Calculations on Cs2NaGaCl6 [Fm-3m] with PBEsol yield an enthalpy of formation of -1.72 eV/atom.

With PET-OMAD-S+D3(BJ) (machine-learned potential), we obtain for triclinic Hf₂Se₄Br₃Cl [P1, No. 1] an enthalpy of formation of -1.26 eV/atom.

Calculations on monoclinic BiTeS [C2/m, No. 12] with PET-OMAD-S (machine-learned potential) yield an enthalpy of formation of -0.24 eV/atom.

With HSE06, we obtain for orthorhombic NiYC₂ [Amm2, No. 38] (remark: doubtful: it includes the strain energy of another functional's geometry) an enthalpy of formation of -0.44 eV/atom.

Calculations on CaAg4P2 [R-3m] with LDA (remark: doubtful: it includes the strain energy of another functional's geometry) yield an enthalpy of formation of -0.27 eV/atom.

With PBEsol, we obtain for Sr3SSe2 [Immm] an enthalpy of formation of -2.12 eV/atom.

Calculations on MgZn3Se3Te [P3m1] with HSE06 yield an enthalpy of formation of -0.92 eV/atom.

With PBEsol, we obtain for Zr4ZnGa [I422] an enthalpy of formation of -0.35 eV/atom.